Task: estimate the r2SCAN result for CoAl (cobalt aluminide) (Pm-3m) (in compression along [100], other stresses relaxed) (remark: run without spin, though a magnetic state lies lower at the highest stress).
Answer: compressive Cauchy stress at a compressive strain of 0.8% 2.39 GPa, compressive Cauchy stress at a compressive strain of 2% 6.39 GPa, compressive Cauchy stress at a compressive strain of 4% 13.8 GPa and compressive Cauchy stress at a compressive strain of 6% 22.2 GPa

Task: estimate the r2SCAN result for TaN (tantalum mononitride) (P-6m2) (WC-type structure, in compression along [0001], other stresses relaxed) (remark: past the first instability in r2SCAN).
Answer: compressive Cauchy stress at a compressive strain of 20% 269.8 GPa

Q: What does RPBE give for CdTe (cadmium telluride) (F-43m) (in compression along [111], other stresses relaxed)?
A: The compressive Cauchy stress at a compressive strain of 12% is 4.85 GPa, the compressive Cauchy stress at a compressive strain of 14% is 5.49 GPa, the compressive Cauchy stress at a compressive strain of 16% is 6.12 GPa, the compressive Cauchy stress at a compressive strain of 18% is 6.68 GPa, the compressive Cauchy stress at a compressive strain of 20% is 7.23 GPa and the compressive Cauchy stress at a compressive strain of 22% is 7.72 GPa.

Task: estimate the r2SCAN result for Al<sub>3</sub>Sc (scandium trialuminide) (Pm-3m) (L12 structure, in compression along [100], other stresses relaxed).
Answer: compressive Cauchy stress at a compressive strain of 11% 19.1 GPa, compressive Cauchy stress at a compressive strain of 11.4% 19.4 GPa, compressive Cauchy stress at a compressive strain of 12% 19.0 GPa and compressive Cauchy stress at a compressive strain of 14% 12.7 GPa